Compound	Symmetry	Case	Method	Result
CuCoTi2	P4/mmm	-2% [100] uniaxial strain	EAM (force field)	volume 14.4 Å³/atom
ScGaIn3N5	R3m	-	PBE	volume 15.0 Å³/atom
YSiGeNbS8	I-4m2	-	MACE-MPA-0 (machine-learned potential)	energy of formation -0.76 eV/atom
rutile VO2	P42/mnm	-	PBEsol+U	largest spin moment on one atom 0.974 μB